Calculated properties

amorphous form of InGaZnO4, O atom (bonded to 2 In, 1 Ga and 1 Zn; 2.75 Å from the defect) at an O vacancy holding two H (charge +2; as one H on metal and a hydroxyl; the missing O was bonded to 3 In; nearest metals In at 2.0 Å, In at 2.1 Å, In at 2.3 Å, Zn at 3.1 Å and In at 3.2 Å); LAK on r²SCAN geometries (remark: such values missed their lab check; a learned potential made the glass); ¹⁷O quadrupolar coupling constant C_Q -1.98 MHz